DFT results

Q: What does PET-MAD-S 1.6 (machine-learned potential) give for orthorhombic HfTi$_{7}$Si$_{8}$ in Pmmm (+0.8% uniaxial strain along [010])?
A: The atomic volume is 14.9 Å³/atom.